Relaxed structures from a DFT study of these cases:
- an As dangling bond (backed by one As, one Ga and one In) with O in place of the As near the interface of Al2O3 on As-terminated In0.5Ga0.5As(001)
- an As dangling bond (backed by one As, one Ga and one In) near the interface of Al2O3 on As-terminated In0.5Ga0.5As(001)

They can include metastable forms and reference structures, such as a clean host or a free molecule. Learned potentials proposed many of the starting structures, and made any amorphous part.

A periodic cell (Al58As55Ga24H3In24O82, net moment 2 μB), relaxed in r2SCAN:
246
Lattice="11.849 0 0 0 11.7451 0 -0.5169 -0.4714 31.2563" pbc="T T T"
As 7.914 2.438 0.087
As 4.117 4.657 0.172
As 7.849 7.233 0.24
As 1.464 1.129 0.392
As 10.602 4.776 0.37
H 5.258 5.64 0.401
As 0.585 6.528 0.503
As 3.518 9.303 0.603
O 10.233 10.216 1.052
In 5.834 8.542 1.483
In 5.791 2.745 1.597
In 11.718 2.814 1.692
Ga 2.609 5.719 1.834
In 11.441 8.703 1.781
Ga 2.787 11.323 1.76
Ga 8.86 5.678 1.863
Ga 9.182 11.154 2.124
As 4.165 1.246 3.07
As 10.124 1.358 3.223
As 7.306 4.249 3.193
As 4.182 7.145 3.173
As 7.319 9.981 3.183
As 1.464 4.123 3.313
As 1.335 10.024 3.275
As 10.034 7.196 3.399
In 5.765 11.566 4.61
Ga 2.863 2.676 4.689
Ga 8.654 2.775 4.665
In 5.697 5.669 4.703
In 11.694 5.66 4.718
Ga 2.808 8.591 4.655
In 11.677 11.572 4.737
Ga 8.639 8.601 4.797
As 7.341 1.268 6.129
As 4.159 10.102 6.11
As 1.465 1.266 6.175
As 4.168 4.153 6.184
As 10.046 4.212 6.153
As 1.449 7.145 6.155
As 7.269 7.138 6.213
As 10.049 10.097 6.183
In 11.677 2.75 7.605
Ga 2.778 5.652 7.601
Ga 8.684 5.689 7.629
In 11.675 8.609 7.626
Ga 2.812 11.531 7.63
Ga 8.702 11.566 7.621
In 5.769 2.712 7.658
In 5.71 8.654 7.658
As 4.16 1.25 9.123
As 10.074 1.279 9.067
As 1.41 4.226 9.084
As 7.336 4.229 9.11
As 4.121 7.125 9.07
As 10.051 7.156 9.098
As 1.431 10.079 9.096
As 7.337 10.123 9.101
Ga 2.784 2.759 10.537
Ga 8.73 2.762 10.526
In -0.175 11.567 10.545
In 5.703 5.689 10.576
In 11.628 5.661 10.563
Ga 2.772 8.57 10.55
Ga 8.697 8.656 10.566
In 5.772 11.563 10.627
As 1.39 1.342 11.997
As 7.376 1.366 12.034
As 1.367 7.129 12.016
As 7.303 7.182 12.011
As 4.181 10.004 12.001
As 10.083 10.127 12.037
As 4.126 4.197 12.059
As 10.075 4.16 12.055
Ga 2.796 -0.195 13.308
Ga 8.657 5.669 13.404
Ga 8.773 -0.058 13.485
Ga 2.677 5.629 13.487
In -0.187 8.624 13.509
In -0.164 2.748 13.61
In 5.797 2.807 13.563
In 5.754 8.598 13.607
As 4.138 1.215 14.793
As 1.422 10.222 14.82
As 4.007 7.072 14.939
As 9.966 7.11 14.864
As 7.417 10.242 14.889
As 1.389 4.212 15.145
As 7.316 4.389 15.061
As 10.127 1.305 15.156
Ga 2.85 8.828 16.261
Ga 8.784 8.751 16.311
In 5.629 -0.231 16.37
Ga 2.779 2.486 16.417
Ga 8.695 2.901 16.468
In 11.523 5.76 16.473
In 5.525 5.693 16.592
In -0.089 11.482 16.631
As 0.755 7.945 17.497
As 6.578 7.962 17.505
H 8.419 0.305 17.75
As 2.119 0.555 17.802
As 7.314 1.344 17.775
As 4.55 3.488 17.771
As 10.639 9.429 17.929
As 4.65 9.579 17.853
As 9.968 4.509 18.23
H 1.079 7.648 18.948
Al 2.993 3.99 19.429
O 9.62 -0.235 19.736
O 1.392 4.701 19.73
Al -0.177 3.773 19.845
O 6.865 5.929 19.816
Al 8.621 5.739 19.948
Al 6.909 7.881 19.9
O -0.004 1.986 19.962
Al 1.569 1.082 20.086
Al 7.472 1.77 20.2
O 6.935 9.657 20.175
O 4.541 0.394 20.305
O 8.765 7.512 20.392
Al 10.409 1.061 20.498
O 9.145 2.349 20.513
O 3.808 5.21 20.538
Al 8.341 10.693 20.518
O 2.731 2.534 20.645
Al 4.501 2.016 20.722
O 6.108 2.834 20.69
Al 5.645 10.872 20.653
Al 5.463 5.789 20.867
O 7.148 0.198 20.975
Al 2.114 5.891 21.018
O 5.446 7.558 21.08
O 1.147 -0.084 21.298
O 2.626 7.566 21.399
O 11.134 3.916 21.563
O 8.738 4.99 21.576
O 0.372 6.443 21.577
Al 9.847 8.269 21.649
O -0.312 8.938 21.852
O 9.12 9.885 21.883
Al 9.34 3.359 21.994
Al 4.135 8.365 22.002
O 4.744 10.079 22.029
O 10.507 0.736 22.274
Al 6.179 3.367 22.443
O 6.239 5.17 22.39
Al 1.076 7.894 22.389
Al 0.643 10.445 22.387
O 4.408 2.704 22.469
O 1.969 4.803 22.469
O 7.796 2.585 22.62
Al 0.17 5.037 22.605
Al 2.696 3.233 22.699
Al 7.933 5.934 22.893
O 9.282 7.199 22.985
O 1.925 9.436 23.044
Al 9.727 10.84 23.241
Al 11.411 1.85 23.327
O 1.229 2.452 23.279
O 10.105 3.014 23.645
Al 4.792 11.021 23.595
O 5.884 0.798 23.717
O 4.097 7.767 23.705
O 11.407 10.751 23.852
O 8.469 0.034 24.013
Al 7.484 1.496 23.976
O 3.529 0.557 24.111
O 1.233 7.314 24.077
O 7.08 7.072 24.225
O 6.11 3.208 24.286
O 8.33 4.888 24.345
O 11.42 5.21 24.288
Al 4.625 1.998 24.395
O 6.133 10.077 24.41
O 9.045 9.464 24.536
O 3.204 3.348 24.576
Al 8.796 7.741 24.626
Al 2.578 8.595 24.563
Al 5.381 7.224 24.773
Al 9.958 4.299 24.874
O 3.752 10.012 24.865
O -0.029 1.432 25.01
Al 7.721 10.483 25.012
Al 6.681 4.7 25.056
Al 1.519 2.444 25.18
O 5.1 5.52 25.24
Al 0.818 6.081 25.309
Al -0.143 -0.247 25.426
Al 3.014 -0.244 25.675
O 7.907 1.707 25.756
Al 3.593 4.655 25.776
O 2.487 5.956 25.921
O 9.527 7.032 25.997
Al 5.312 9.893 26.02
O 1.343 10.813 26.014
O 4.919 2.057 26.218
O 0.967 3.77 26.181
O 2.452 1.366 26.263
O 5.309 8.13 26.294
O 2.21 8.48 26.316
O 9.867 3.479 26.429
O 10.309 0.07 26.506
Al 9.507 1.698 26.607
Al 6.554 2.398 26.673
O 6.849 4.156 26.694
O 7.116 10.259 26.65
O 0.292 6.741 26.877
O 4.424 11.193 26.873
Al 10.6 7.575 27.246
O 11.138 9.288 27.289
O 3.442 3.906 27.425
Al 1.125 9.576 27.356
Al 3.508 2.097 27.505
Al 2.145 7.013 27.467
Al 1.123 3.728 27.929
Al 5.215 7.657 28.025
Al 10.586 10.852 28.03
O 3.838 6.575 28.233
O 6.876 2.024 28.309
Al 9.702 3.744 28.288
Al 6.777 4.913 28.285
Al 7.666 10.062 28.349
O 9.373 1.98 28.37
O 6.619 6.644 28.352
O 0.405 11.171 28.493
Al 4.756 -0.423 28.641
O 1.822 2.176 28.578
O 8.387 8.531 28.556
O 11.367 4.146 28.655
O 8.481 4.959 28.717
O 1.676 5.37 28.675
O 1.779 8.486 28.664
O 4.714 9.2 28.744
O 10.351 6.793 28.839
O 9.022 11.176 28.758
O 4.447 1.427 28.887
Al 3.634 4.939 28.96
O 5.402 4.19 29.099
Al 8.448 6.88 29.122
O 6.517 11.231 29.06
Al 7.958 0.875 29.216
O 2.98 11.084 29.16
Al 1.581 0.514 29.287
Al -0.077 5.764 29.347
Al 5.717 2.478 29.626
Al 3.088 9.314 29.56

A periodic cell (Al58As55Ga24H3In24O82, charge -2), relaxed in r2SCAN:
246
Lattice="11.849 0 0 0 11.7451 0 -0.5169 -0.4714 31.2563" pbc="T T T"
As 7.589 6.908 0.045
As 7.911 2.349 0.126
As 4.109 4.646 0.19
As 1.011 0.736 0.251
H 5.289 5.616 0.325
As 10.722 4.882 0.409
As 0.68 6.639 0.554
As 3.627 9.387 0.641
O 10.141 10.222 1.08
In 6.002 8.57 1.344
In 0.064 2.793 1.518
In 5.793 2.796 1.629
Ga 2.714 11.442 1.632
Ga 8.863 5.809 1.768
In 11.439 8.801 1.794
Ga 2.671 5.771 1.877
Ga 9.178 11.26 2.14
As 4.139 1.28 3.045
As 4.262 7.232 3.134
As 10.198 1.466 3.173
As 7.369 4.298 3.166
As 7.325 10.034 3.175
As 1.476 4.149 3.293
As 1.39 10.077 3.255
As 10.041 7.245 3.381
Ga 8.689 2.798 4.625
In 5.728 5.704 4.65
Ga 2.834 8.62 4.617
In 5.75 11.604 4.564
Ga 2.887 2.725 4.664
In 11.696 5.693 4.665
In 11.697 11.625 4.676
Ga 8.658 8.663 4.767
As 7.352 1.295 6.098
As 10.061 4.249 6.139
As 1.466 7.165 6.125
As 4.169 10.138 6.102
As 1.482 1.302 6.158
As 4.197 4.202 6.167
As 7.295 7.174 6.19
As 10.077 10.153 6.163
In 5.792 2.748 7.619
In 11.694 2.784 7.571
Ga 2.797 5.687 7.572
Ga 8.703 5.728 7.602
In 11.698 8.644 7.576
In 5.73 8.684 7.621
Ga 2.822 11.566 7.606
Ga 8.716 11.606 7.59
As 4.177 1.292 9.104
As 10.087 1.319 9.053
As 1.428 4.253 9.068
As 7.352 4.262 9.096
As 4.137 7.163 9.056
As 10.072 7.198 9.079
As 1.441 10.108 9.082
As 7.355 10.153 9.084
In -0.167 -0.148 10.519
Ga 2.797 2.788 10.518
Ga 8.744 2.796 10.508
In 5.715 5.719 10.549
In 11.642 5.69 10.529
Ga 2.784 8.603 10.528
Ga 8.712 8.687 10.543
In 5.784 -0.15 10.592
As 1.399 1.368 11.986
As 7.387 1.392 12.021
As 10.089 4.195 12.042
As 1.378 7.153 12
As 7.317 7.207 11.998
As 4.194 10.041 11.984
As 10.094 10.159 12.03
As 4.138 4.23 12.051
Ga 2.805 -0.168 13.294
Ga 8.667 5.694 13.393
Ga 8.779 -0.032 13.472
In 5.806 2.83 13.544
Ga 2.683 5.656 13.472
In -0.18 8.641 13.487
In -0.158 2.777 13.592
In 5.764 8.631 13.579
As 4.148 1.239 14.786
As 1.429 10.239 14.803
As 4.014 7.109 14.919
As 9.974 7.132 14.861
As 7.426 10.265 14.884
As 10.129 1.335 15.149
As 1.393 4.235 15.138
As 7.326 4.411 15.053
Ga 8.79 8.771 16.306
Ga 2.858 8.854 16.252
In 5.637 -0.209 16.364
Ga 2.79 2.512 16.408
Ga 8.695 2.922 16.471
In 11.526 5.777 16.473
In -0.086 -0.245 16.602
In 5.522 5.721 16.562
As 0.76 7.967 17.492
As 6.585 7.975 17.507
As 4.554 3.535 17.748
H 8.417 0.332 17.765
As 2.113 0.57 17.779
As 7.309 1.37 17.787
As 4.661 9.597 17.85
As 10.646 9.454 17.92
As 9.971 4.526 18.245
H 1.083 7.673 18.944
Al 2.997 3.976 19.428
O 9.62 -0.23 19.747
O 1.393 4.693 19.739
O 6.863 5.922 19.821
Al -0.179 3.777 19.86
Al 6.906 7.872 19.904
O -0.014 1.99 19.958
Al 8.618 5.732 19.973
Al 1.559 1.08 20.065
Al 7.456 1.772 20.222
O 6.938 9.648 20.185
O 4.538 0.373 20.328
O 8.763 7.507 20.4
Al 10.403 1.07 20.512
O 9.131 2.355 20.527
O 3.804 5.196 20.545
Al 8.343 10.689 20.522
O 2.737 2.504 20.572
O 6.075 2.812 20.717
Al 5.647 10.857 20.669
Al 4.471 1.987 20.772
Al 5.456 5.78 20.871
O 7.148 0.189 20.979
Al 2.112 5.874 21.027
O 5.437 7.55 21.075
O 1.128 -0.092 21.276
O 2.621 7.554 21.39
O 11.128 3.914 21.577
O 8.723 4.986 21.603
O 0.369 6.43 21.584
Al 9.839 8.257 21.665
O -0.317 8.926 21.839
O 9.118 9.879 21.885
Al 9.33 3.355 22.019
Al 4.126 8.352 22.012
O 4.748 10.062 22.04
O 10.5 0.755 22.284
O 6.22 5.16 22.392
Al 1.075 7.892 22.378
Al 0.635 10.44 22.379
O 4.366 2.71 22.486
Al 6.155 3.359 22.467
O 1.964 4.805 22.491
O 7.782 2.581 22.636
Al 0.16 5.033 22.626
Al 2.692 3.264 22.821
Al 7.906 5.923 22.928
O 9.274 7.187 22.997
O 1.929 9.434 23.023
O 1.216 2.457 23.316
Al 9.71 10.824 23.256
Al 11.397 1.852 23.355
Al 4.786 11.012 23.607
O 5.868 0.801 23.697
O 10.097 3.026 23.667
O 4.082 7.738 23.702
O 11.393 10.733 23.836
O 8.456 0.029 24.016
Al 7.464 1.491 23.996
O 3.524 0.543 24.127
O 1.215 7.334 24.07
O 7.067 7.087 24.213
O 6.091 3.192 24.3
O 11.413 5.21 24.307
Al 4.618 1.975 24.441
O 8.3 4.877 24.383
O 6.134 10.095 24.424
O 9.039 9.457 24.534
O 3.199 3.333 24.624
Al 8.789 7.732 24.643
Al 2.564 8.597 24.577
Al 5.365 7.192 24.775
Al 9.945 4.305 24.914
O 3.752 9.991 24.855
O -0.043 1.387 25.017
Al 7.723 10.477 25.036
Al 6.668 4.649 25.13
Al 1.49 2.397 25.236
O 5.093 5.491 25.264
Al 0.785 6.133 25.314
Al -0.159 -0.293 25.433
Al 3.009 -0.277 25.688
O 7.873 1.672 25.777
Al 3.574 4.643 25.83
O 2.439 5.919 25.921
O 1.344 10.75 25.946
O 9.539 7.002 25.988
Al 5.313 9.865 26.03
O 4.908 2.024 26.247
O 0.927 3.698 26.23
O 2.444 1.32 26.286
O 5.27 8.108 26.274
O 2.21 8.447 26.329
O 9.842 3.443 26.443
O 10.277 0.031 26.496
Al 9.481 1.662 26.63
Al 6.535 2.348 26.741
O 7.123 10.197 26.661
O 6.831 4.098 26.755
O 0.262 6.75 26.877
O 4.426 11.159 26.874
Al 10.553 7.553 27.301
O 11.121 9.26 27.291
O 3.412 3.869 27.449
Al 1.117 9.565 27.366
Al 2.094 6.976 27.505
Al 3.475 2.054 27.562
Al 1.106 3.687 27.971
Al 5.175 7.609 28.006
Al 10.594 10.826 28.039
O 3.802 6.523 28.228
O 6.596 6.622 28.235
Al 9.686 3.698 28.317
O 6.871 1.93 28.352
O 9.364 1.931 28.386
Al 6.761 4.904 28.357
Al 7.686 9.981 28.36
O 0.443 11.152 28.379
O 8.456 8.457 28.511
O 1.828 2.138 28.608
O 11.351 4.081 28.688
O 8.479 4.917 28.726
O 1.636 5.338 28.699
O 1.757 8.46 28.676
O 4.683 9.155 28.724
Al 4.744 11.256 28.659
O 9.023 11.118 28.765
O 4.448 1.366 28.907
O 10.361 6.736 28.883
Al 3.62 4.895 28.995
O 5.376 4.111 29.093
O 2.962 11.043 29.15
O 6.516 11.135 29.071
Al 8.46 6.843 29.224
Al 7.945 0.791 29.262
Al 1.549 0.474 29.357
Al -0.121 5.682 29.453
Al 3.068 9.281 29.58
Al 5.711 2.417 29.667

A periodic cell (Al58As55Ga24H3In24O82, charge +2), relaxed in HSE06:
246
Lattice="11.849 0 0 0 11.7451 0 -0.5169 -0.4714 31.2563" pbc="T T T"
As 0.914 0.64 0.205
As 7.968 2.21 0.222
As 4.175 4.735 0.172
As 10.606 4.645 0.309
As 0.632 6.298 0.298
H 5.31 5.716 0.418
As 8.266 7.478 0.464
As 3.477 9.287 0.648
In 0.023 2.691 1.518
O 9.672 8.217 1.528
In 5.853 8.658 1.525
In 5.558 2.866 1.62
In 0.155 8.491 1.577
Ga 2.63 11.406 1.602
Ga 8.79 5.409 1.802
Ga 2.649 5.726 1.835
Ga 8.371 0.431 1.957
As 4.025 1.252 3.004
As 7.293 10.264 3.055
As 10.143 1.505 3.194
As 1.44 4.122 3.21
As 7.189 4.192 3.186
As 4.184 7.199 3.156
As 9.748 7.252 3.178
As 1.284 10.093 3.281
In 5.66 -0.064 4.602
In 11.761 5.747 4.568
Ga 2.807 2.722 4.675
Ga 8.642 2.829 4.679
In 5.652 5.716 4.713
Ga 2.789 8.637 4.65
Ga 8.571 8.824 4.709
In 11.517 11.598 4.7
As 10 4.418 6.023
As 1.367 1.3 6.093
As 7.283 1.343 6.11
As 1.4 7.213 6.114
As 7.235 7.272 6.107
As 4.1 10.181 6.083
As 4.122 4.191 6.16
As 9.986 10.151 6.193
In 11.625 2.868 7.51
Ga 8.627 -0.102 7.625
Ga 2.732 5.699 7.582
Ga 8.637 5.831 7.589
In 5.666 8.728 7.628
In 11.633 8.662 7.624
Ga 2.736 11.613 7.609
In 5.726 2.784 7.667
As 10.038 1.387 8.993
As 1.352 4.282 9.045
As 4.082 7.19 9.024
As 4.112 1.309 9.092
As 7.304 4.33 9.055
As 10.014 7.228 9.087
As 1.377 10.149 9.067
As 7.281 10.182 9.085
In 11.622 -0.086 10.511
Ga 2.74 2.817 10.522
Ga 8.692 2.845 10.496
Ga 2.733 8.635 10.531
In 5.719 -0.121 10.618
In 11.588 5.717 10.555
In 5.664 5.762 10.555
Ga 8.655 8.726 10.57
As 1.349 1.398 11.975
As 7.338 1.429 11.996
As 10.045 4.214 12.034
As 4.1 4.255 12.029
As 1.332 7.187 11.99
As 7.264 7.237 11.995
As 4.15 10.054 11.981
As 10.057 10.199 12.011
Ga 2.764 -0.142 13.295
Ga 8.623 5.719 13.398
Ga 8.735 0 13.473
In 5.767 2.857 13.549
Ga 2.651 5.685 13.475
In -0.217 8.682 13.497
In -0.196 2.802 13.6
In 5.72 8.65 13.601
As 4.115 1.262 14.78
As 1.404 10.265 14.807
As 3.989 7.122 14.93
As 9.948 7.153 14.851
As 7.379 10.285 14.875
As 10.108 1.348 15.136
As 1.36 4.264 15.125
As 7.29 4.427 15.052
Ga 8.756 8.791 16.296
Ga 2.829 8.872 16.269
In 5.598 -0.189 16.366
Ga 2.758 2.542 16.409
Ga 8.685 2.939 16.469
In 11.501 5.802 16.473
In -0.1 -0.217 16.61
In 5.496 5.73 16.581
As 0.72 7.994 17.474
As 6.56 7.982 17.508
H 8.417 0.32 17.714
As 2.122 0.582 17.78
As 7.31 1.358 17.757
As 4.554 3.512 17.752
As 10.619 9.482 17.895
As 4.658 9.607 17.852
As 9.998 4.501 18.242
H 1.043 7.698 18.924
Al 3.017 3.955 19.459
O 9.596 -0.239 19.741
O 1.417 4.659 19.779
O 6.884 5.905 19.834
Al -0.154 3.737 19.876
Al 6.916 7.844 19.91
O 0.007 1.948 19.982
Al 8.64 5.714 19.971
Al 1.578 1.033 20.094
Al 7.475 1.734 20.185
O 6.937 9.615 20.198
O 4.518 0.338 20.332
O 8.781 7.488 20.399
Al 10.404 1.043 20.501
O 9.141 2.33 20.521
Al 8.332 10.667 20.52
O 3.832 5.158 20.584
Al 5.633 10.819 20.648
O 2.762 2.495 20.691
O 6.111 2.786 20.712
Al 4.52 1.95 20.771
Al 5.485 5.747 20.889
O 7.129 0.164 20.957
Al 2.14 5.832 21.076
O 5.458 7.51 21.107
O 1.152 -0.145 21.296
O 2.639 7.506 21.464
O 11.161 3.853 21.605
O 8.759 4.952 21.597
O 0.4 6.372 21.643
Al 9.844 8.247 21.663
O -0.304 8.87 21.885
O 9.141 9.877 21.883
Al 9.351 3.316 22.011
Al 4.154 8.308 22.038
O 4.751 10.027 22.048
O 10.508 0.728 22.28
O 6.262 5.12 22.415
Al 0.658 10.381 22.383
O 4.444 2.632 22.514
Al 6.201 3.318 22.465
O 2.001 4.738 22.523
Al 1.077 7.823 22.451
O 7.813 2.547 22.653
Al 2.729 3.163 22.695
Al 0.205 4.965 22.656
Al 7.945 5.881 22.913
O 9.268 7.166 22.985
O 1.919 9.372 23.084
Al 9.75 10.856 23.22
Al 11.434 1.826 23.331
O 1.268 2.39 23.304
Al 4.822 10.965 23.607
O 10.118 2.976 23.67
O 5.923 0.736 23.773
O 4.117 7.72 23.753
O 11.422 10.742 23.835
O 8.499 0.019 24.044
Al 7.502 1.477 24.022
O 3.57 0.497 24.137
O 1.234 7.254 24.162
O 6.143 3.154 24.329
O 7.099 7.014 24.275
Al 4.664 1.935 24.43
O 8.346 4.847 24.379
O -0.389 5.143 24.351
O 6.154 10.001 24.415
O 9.058 9.43 24.537
O 3.247 3.281 24.609
Al 8.81 7.712 24.618
Al 2.59 8.548 24.583
Al 5.405 7.184 24.816
Al 9.971 4.259 24.887
O 3.784 9.951 24.891
O -0.012 1.415 25.029
Al 7.737 10.449 24.991
Al 6.697 4.659 25.083
Al 1.566 2.392 25.186
O 5.118 5.476 25.272
Al -0.104 -0.276 25.407
Al 0.847 5.998 25.392
Al 3.042 -0.304 25.681
O 7.936 1.675 25.816
Al 3.618 4.596 25.791
O 2.525 5.91 25.987
O 9.601 7.003 25.96
Al 5.341 9.843 26.024
O 1.375 10.744 25.961
O 1.056 3.726 26.211
O 2.48 1.303 26.282
O 4.98 1.962 26.266
O 2.222 8.427 26.338
O 9.894 3.447 26.449
O 5.372 8.082 26.364
O 10.36 0.04 26.513
Al 9.565 1.666 26.598
O 7.14 10.255 26.639
Al 6.593 2.366 26.738
O 6.848 4.135 26.746
O 4.431 11.105 26.911
O 0.313 6.616 27.062
Al 10.593 7.578 27.234
O 11.177 9.247 27.285
O 3.553 3.833 27.441
Al 1.163 9.556 27.359
Al 3.552 2.017 27.511
Al 2.263 7.001 27.483
Al 1.185 3.634 27.956
Al 10.659 10.825 28.014
Al 5.288 7.634 28.102
Al 9.744 3.709 28.298
O 3.914 6.54 28.274
Al 7.713 10.047 28.309
O 9.421 1.935 28.377
O 6.941 2.054 28.416
Al 6.815 4.856 28.352
O 0.507 11.099 28.401
O 8.379 8.496 28.52
O 1.886 2.109 28.621
O -0.433 4.134 28.604
O 6.643 6.587 28.569
O 1.792 5.26 28.683
O 1.831 8.439 28.675
Al 4.791 11.232 28.664
O 8.519 4.917 28.761
O 10.34 6.802 28.821
O 4.762 9.168 28.835
O 9.09 11.123 28.764
O 4.484 1.346 28.906
Al 3.676 4.885 28.938
Al 0.012 5.825 29.012
O 6.583 11.221 29.052
Al 8.049 0.834 29.19
O 5.464 4.113 29.208
Al 8.497 6.869 29.15
O 3.028 11.042 29.239
Al 1.591 0.445 29.348
Al 3.105 9.278 29.601
Al 5.697 2.377 29.657

A periodic cell (Al58As55Ga24H3In24O82), relaxed in HSE06:
246
Lattice="11.849 0 0 0 11.7451 0 -0.5169 -0.4714 31.2563" pbc="T T T"
As 0.917 0.738 0.199
As 4.124 4.748 0.195
As 7.956 2.138 0.25
As 8.32 7.749 0.316
As 10.642 4.797 0.384
H 5.243 5.761 0.395
As 0.608 6.52 0.479
As 3.516 9.323 0.637
O 9.492 9.035 0.724
In 5.917 8.72 1.402
In 0.021 2.784 1.532
Ga 2.611 11.426 1.576
In 5.628 2.959 1.685
In 11.304 8.588 1.729
Ga 2.606 5.798 1.883
Ga 8.949 5.833 1.858
Ga 8.411 0.309 1.962
As 4.066 1.274 2.997
As 7.324 4.377 3.128
As 4.217 7.254 3.119
As 1.214 10.048 3.129
As 7.322 10.183 3.117
As 10.156 1.496 3.17
As 1.44 4.153 3.278
As 10.059 7.202 3.526
Ga 8.664 2.867 4.629
Ga 2.724 8.644 4.562
In 5.67 11.644 4.582
In 11.598 11.587 4.64
Ga 2.838 2.725 4.663
In 5.67 5.753 4.672
In 11.722 5.643 4.764
Ga 8.661 8.752 4.763
As 1.4 1.29 6.1
As 7.297 1.348 6.07
As 4.161 4.21 6.15
As 1.443 7.197 6.14
As 7.252 7.249 6.146
As 4.083 10.149 6.055
As 10.02 4.259 6.174
As 10.04 10.187 6.194
Ga 8.651 -0.092 7.597
In 5.751 2.777 7.634
In 11.658 2.767 7.587
Ga 2.778 5.706 7.585
Ga 8.653 5.781 7.599
In 5.662 8.715 7.606
In 11.663 8.66 7.604
Ga 2.762 11.592 7.588
As 4.135 1.305 9.082
As 10.047 1.328 9.061
As 1.387 4.268 9.05
As 7.311 4.3 9.084
As 4.114 7.182 9.056
As 10.036 7.219 9.079
As 1.403 10.135 9.078
As 7.294 10.178 9.062
In 11.646 -0.135 10.537
Ga 2.764 2.808 10.516
Ga 8.708 2.825 10.51
In 11.612 5.707 10.533
Ga 2.752 8.625 10.533
Ga 8.668 8.716 10.542
In 5.74 -0.128 10.594
In 5.686 5.743 10.565
As 1.368 1.386 11.981
As 7.349 1.41 12.01
As 4.114 4.243 12.046
As 10.066 4.212 12.038
As 1.346 7.172 11.996
As 7.285 7.231 11.999
As 4.17 10.055 11.982
As 10.064 10.167 12.03
Ga 2.782 -0.149 13.296
Ga 8.642 5.713 13.395
Ga 8.748 -0.015 13.473
Ga 2.662 5.676 13.476
In -0.205 8.658 13.5
In -0.179 2.795 13.594
In 5.781 2.845 13.55
In 5.737 8.646 13.589
As 4.129 1.254 14.79
As 1.415 10.252 14.807
As 4.002 7.121 14.93
As 9.959 7.141 14.865
As 7.393 10.276 14.884
As 10.12 1.345 15.138
As 1.371 4.255 15.135
As 7.304 4.421 15.052
Ga 8.77 8.784 16.3
Ga 2.841 8.868 16.269
In 5.614 -0.195 16.369
Ga 2.771 2.535 16.41
Ga 8.693 2.934 16.467
In 11.513 5.793 16.479
In -0.089 -0.224 16.602
In 5.507 5.726 16.572
As 0.731 7.99 17.482
As 6.569 7.978 17.509
H 8.427 0.325 17.73
As 2.124 0.578 17.78
As 7.318 1.361 17.768
As 4.566 3.515 17.75
As 10.631 9.479 17.898
As 4.67 9.603 17.857
As 9.996 4.509 18.249
H 1.051 7.695 18.933
Al 3.023 3.952 19.452
O 9.613 -0.226 19.749
O 1.424 4.665 19.764
O 6.892 5.908 19.831
Al -0.153 3.753 19.872
Al 6.926 7.851 19.907
O 0.006 1.967 19.973
Al 8.646 5.719 19.983
Al 1.576 1.053 20.083
Al 7.478 1.745 20.198
O 6.954 9.624 20.19
O 4.536 0.351 20.326
O 8.787 7.494 20.401
Al 10.412 1.06 20.513
O 9.143 2.344 20.531
Al 8.347 10.677 20.519
O 3.839 5.165 20.568
Al 5.647 10.829 20.641
O 2.763 2.494 20.658
O 6.109 2.79 20.718
Al 4.513 1.96 20.776
Al 5.491 5.754 20.883
O 7.142 0.17 20.959
Al 2.15 5.84 21.055
O 5.467 7.52 21.092
O 1.136 -0.121 21.283
O 2.654 7.521 21.417
O 11.16 3.874 21.597
O 8.756 4.965 21.611
O 0.413 6.388 21.609
Al 9.849 8.254 21.667
O -0.298 8.888 21.854
O 9.146 9.884 21.883
Al 9.351 3.33 22.025
Al 4.16 8.323 22.02
O 4.761 10.039 22.033
O 10.509 0.749 22.29
O 6.256 5.129 22.408
Al 1.099 7.855 22.391
Al 0.654 10.403 22.375
O 4.43 2.654 22.507
Al 6.195 3.328 22.469
O 2.006 4.758 22.508
Al 0.208 4.988 22.638
O 7.812 2.557 22.659
Al 2.73 3.194 22.75
Al 7.937 5.895 22.93
O 9.281 7.173 22.988
O 1.942 9.403 23.033
Al 9.741 10.854 23.234
Al 11.428 1.846 23.345
O 1.258 2.419 23.314
Al 4.818 10.978 23.598
O 10.123 3.008 23.681
O 4.121 7.725 23.724
O 5.912 0.75 23.76
O 11.417 10.733 23.829
O 8.489 0.03 24.038
Al 7.489 1.489 24.032
O 3.562 0.511 24.128
O 1.256 7.3 24.088
O 7.1 7.048 24.243
O 6.133 3.154 24.321
O -0.384 5.172 24.325
Al 4.657 1.939 24.447
O 8.332 4.855 24.394
O 6.153 10.017 24.397
O 9.057 9.442 24.527
O 3.242 3.291 24.617
Al 8.816 7.72 24.626
Al 2.596 8.572 24.561
Al 5.404 7.181 24.794
Al 9.978 4.293 24.91
O 3.786 9.966 24.859
O -0.012 1.394 25.018
Al 7.732 10.456 24.987
Al 6.693 4.633 25.113
Al 1.547 2.38 25.211
O 5.124 5.476 25.267
Al 0.836 6.092 25.322
Al -0.119 -0.289 25.413
Al 3.041 -0.302 25.678
O 7.911 1.669 25.827
Al 3.61 4.609 25.808
O 2.492 5.898 25.94
O 1.373 10.738 25.937
O 9.597 6.98 25.951
Al 5.34 9.842 26.01
O 1.01 3.676 26.238
O 2.481 1.296 26.284
O 4.962 1.974 26.271
O 5.35 8.083 26.327
O 2.246 8.434 26.314
O 10.34 0.042 26.507
O 9.877 3.449 26.458
Al 9.54 1.665 26.619
O 7.132 10.247 26.622
Al 6.573 2.34 26.781
O 6.828 4.104 26.764
O 0.319 6.709 26.906
O 4.436 11.109 26.885
Al 10.605 7.549 27.243
O 11.164 9.247 27.268
Al 1.153 9.549 27.34
O 3.528 3.851 27.45
Al 3.518 2.032 27.537
Al 2.167 6.984 27.469
Al 1.13 3.65 27.973
Al 10.646 10.812 28.014
Al 5.227 7.616 28.063
O 3.851 6.526 28.247
Al 9.711 3.704 28.321
Al 7.721 10.008 28.29
O 9.389 1.929 28.385
O 6.916 2.021 28.448
Al 6.776 4.857 28.362
O 8.436 8.458 28.386
O 0.492 11.113 28.376
O 6.601 6.588 28.481
O 1.877 2.125 28.614
Al 4.774 11.213 28.65
O -0.47 4.093 28.676
O 1.704 5.284 28.697
O 1.799 8.444 28.653
O 8.483 4.912 28.76
O 10.369 6.743 28.822
O 4.725 9.159 28.785
O 9.075 11.105 28.754
O 4.471 1.335 28.903
Al 3.63 4.891 28.966
O 6.57 11.171 29.032
Al 8.485 6.865 29.125
Al 8.018 0.794 29.221
O 5.439 4.099 29.219
O 3.002 11.038 29.192
Al 1.574 0.454 29.344
Al -0.062 5.723 29.333
Al 3.076 9.274 29.585
Al 5.673 2.361 29.698
